Ba2Ir2Al7Sn (P2/m) | r2SCAN | mean atomic volume 22.2 Å³ per atom
TlMnF3 (Pm-3m), +1% [001] uniaxial strain | AM05 | largest local magnetic moment (spin contribution) 4.515 μB; vs experiment: unstrained TlMnF3 (cubic perovskite, Pm-3m): ordered moment = 4.9 μB (for Mn, 4.2 K, neutron diffraction)